| compound | system | functional | remark | initial-state In 1s core-level shift (CLS) from the mean In binding energy in the defect-free film [eV] | defect-induced initial-state shift in the In 1s binding energy of the same atom [eV] |
|---|---|---|---|---|---|
| amorphous InGaZnO4 | In atom (bonded to 5 O; 3.51 Å from the defect) at interstitial H (charge -1; as H on metal; nearest metals Ga at 1.6 Å, Zn at 1.7 Å, In at 2.9 Å, Zn at 3.0 Å and Zn at 3.5 Å) | r²SCAN | not checked against measurements; a learned potential made the glass; usually not the lowest form at this charge; includes a lasting rearrangement of the glass; without the cell's charged background, about 0.2 eV higher per unit of positive charge; with the core hole its sign may differ | -0.05 | -0.01 |